Calculated properties

* indium impurity occupying silicon site 1 in plane 2, surrounded by 4 Si, at an amorphous Ti0.50Si0.50 contact on silicon (sample 15): PET-MAD (a learned potential, unrelaxed) segregation energy ΔE_seg vs. bulk -0.0962 eV
* boron impurity occupying silicon site 4 in plane 5, surrounded by 4 Si, at an amorphous Ti0.33Si0.67 contact on silicon (sample 4): PET-MAD (a learned potential, unrelaxed) segregation energy ΔE_seg vs. bulk 0.0852 eV
* P-doped a-Ti0.50(Si,Ge)0.50 contact on Si0.5Ge0.5 (sample 11, dopant on Si site 1 in the film, next to 2 Ge + 2 Si): PET-MAD (a learned potential, unrelaxed) segregation energy ΔE_seg vs. bulk -0.633 eV
* Se for Ge in plane 3 (site 3, with 1 Ti, 1 Ge and 2 Si as neighbours) at a contact of amorphous Ti0.62(Si,Ge)0.38 on Si0.5Ge0.5, sample 3: HSE06 + spin-orbit coupling segregation energy ΔE_seg vs. bulk -2.28 eV, electron injection barrier shift -0.540 eV
* As_Si at the a-Ti0.50(Si,Ge)0.50/Si0.5Ge0.5 contact (sample 1, plane 1, site 3, neighbors: 1 Ti, 1 Ge, 2 Si): PET-MAD (a learned potential, unrelaxed) segregation energy ΔE_seg vs. bulk -0.697 eV
* gallium impurity occupying silicon site 1 in plane 5, surrounded by 4 Si, at an amorphous Ti0.50Si0.50 contact on silicon (sample 7): r2SCAN (VASP, relaxed) segregation energy ΔE_seg vs. bulk -0.351 eV, electron injection barrier shift 0.864 eV, dopant-induced volume change 0.769 Å^3
* Sn_i in the a-Ti0.50Si0.50 layer of a contact to Si (site 1, coordination 1 Ti + 8 Si, sample 1): PET-MAD (a learned potential, unrelaxed) segregation energy ΔE_seg vs. bulk 2.26 eV
* boron replacing silicon at site 4 (surrounded by 2 Ni and 2 Si) in atomic plane 1 of sample 4 of an amorphous Ni0.50Si0.50 contact on silicon: r2SCAN (VASP, relaxed) segregation energy ΔE_seg vs. bulk 0.497 eV, electron injection barrier shift 0.128 eV, dopant-induced volume change -10.5 Å^3
* phosphorus impurity occupying silicon site 2 in plane 5, surrounded by 4 Si, at an amorphous Ti0.33Si0.67 contact on silicon (sample 1): HSE06 + spin-orbit coupling segregation energy ΔE_seg vs. bulk -0.51 eV, electron injection barrier shift -1.14 eV
* Al for Si in plane 4 (site 1, with 4 Si as neighbours) at a contact of amorphous Ti0.50Si0.50 on Si, sample 11: r2SCAN (VASP, relaxed, force limit: 0.01) segregation energy ΔE_seg vs. bulk -0.87 eV, electron injection barrier shift 0.482 eV, dopant-induced volume change 2.06 Å^3
* In for Si in plane 1 (site 2, with 3 Co and 4 Si as neighbours) at a contact of amorphous Co0.50Si0.50 on Si, sample 1: PET-MAD (a learned potential, unrelaxed) segregation energy ΔE_seg vs. bulk 0.386 eV
* Sb substituting for Ge in layer 1 at the interface of amorphous Ti0.50(Si,Ge)0.50 on Si0.5Ge0.5 (site 2, 1 Ti and 3 Ge neighbors, sample 21): r2SCAN (VASP, relaxed, spin orbit: False) segregation energy ΔE_seg vs. bulk -1.04 eV, electron injection barrier shift -0.0203 eV, dopant-induced volume change 14.7 Å^3
* sulfur replacing silicon at site 3 (surrounded by 1 Hf and 4 Si) in atomic plane 1 of sample 4 of an amorphous Hf0.50Si0.50 contact on silicon: r2SCAN (VASP, relaxed) segregation energy ΔE_seg vs. bulk -1.55 eV, electron injection barrier shift 0.0397 eV, dopant-induced volume change -0.593 Å^3
* gallium replacing silicon at site 1 (surrounded by 2 Pt and 2 Si) in atomic plane 1 of sample 2 of an amorphous Pt0.50Si0.50 contact on silicon: r2SCAN (VASP, relaxed) segregation energy ΔE_seg vs. bulk -0.742 eV, electron injection barrier shift 0.043 eV, dopant-induced volume change -0.866 Å^3
* Ga substituting for Ge in the amorphous layer at the Ti0.33(Si,Ge)0.67/Si0.5Ge0.5 interface (site 4, coordinated by 3 Ti, 2 Ge and 2 Si, sample 3): HSE06 + spin-orbit coupling segregation energy ΔE_seg vs. bulk -0.906 eV, electron injection barrier shift 0.122 eV
* substitutional Se on Si site 6, coordinated by 7 Ti and 2 Si, on the film side of the interface between Si and amorphous Ti0.50Si0.50 (wide sample 3): PET-MAD (a learned potential, unrelaxed) segregation energy ΔE_seg vs. bulk -0.865 eV
* C_i in the a-Ti0.50Si0.50 layer of a contact to Si (site 3, coordination 1 Ti + 4 Si, sample 2): r2SCAN (VASP, relaxed) segregation energy ΔE_seg vs. bulk -0.307 eV, electron injection barrier shift 0.0398 eV, dopant-induced volume change 10.2 Å^3
* substitutional S on Ge site 3 (1 Ti, 3 Ge and 1 Si neighbors) in plane 2 of the amorphous Ti0.50(Si,Ge)0.50/Si0.5Ge0.5 contact (wide sample 5): r2SCAN (VASP, relaxed) segregation energy ΔE_seg vs. bulk -1.37 eV, electron injection barrier shift -0.185 eV, dopant-induced volume change -4.07 Å^3
* In in a void of the film (site 2, with 3 Ge and 4 Si as neighbours) at a contact of amorphous Ti0.50(Si,Ge)0.50 on Si0.5Ge0.5, sample 15: r2SCAN (VASP, relaxed, spin orbit: False) segregation energy ΔE_seg vs. bulk -0.926 eV, electron injection barrier shift -0.204 eV, dopant-induced volume change 9.22 Å^3
* arsenic impurity occupying silicon site 4 in plane 2, surrounded by 4 Si, at an amorphous Mo0.33Si0.67 contact on silicon (sample 2): r2SCAN (VASP, relaxed) segregation energy ΔE_seg vs. bulk -0.82 eV, electron injection barrier shift -0.133 eV, dopant-induced volume change 5.36 Å^3
* Si0.5Ge0.5/amorphous Ti0.33(Si,Ge)0.67 interface (sample 4) with B in place of Si at site 1 of layer 4 (neighboring atoms: 1 Ge and 3 Si): r2SCAN (VASP, relaxed) segregation energy ΔE_seg vs. bulk -0.304 eV, electron injection barrier shift 0.695 eV, dopant-induced volume change -10.6 Å^3
* substitutional P on Si site 10 (7 Ni and 2 Si neighbors) in the film of the amorphous Ni0.50Si0.50/Si contact (sample 3): r2SCAN (VASP, relaxed) segregation energy ΔE_seg vs. bulk -0.0847 eV, electron injection barrier shift -0.0394 eV, dopant-induced volume change 0.314 Å^3
* boron impurity occupying silicon site 3 in plane 3, surrounded by 4 Si, at an amorphous Zr0.50Si0.50 contact on silicon (sample 1): r2SCAN (VASP, relaxed) segregation energy ΔE_seg vs. bulk -0.175 eV, electron injection barrier shift 0.489 eV, dopant-induced volume change -12.0 Å^3
* sulfur replacing silicon at site 1 (surrounded by 2 Ti and 3 Si) in atomic plane 1 of sample 1 of an amorphous Ti0.33Si0.67 contact on silicon: r2SCAN (VASP, relaxed) segregation energy ΔE_seg vs. bulk -1.41 eV, electron injection barrier shift -0.235 eV, dopant-induced volume change 0.470 Å^3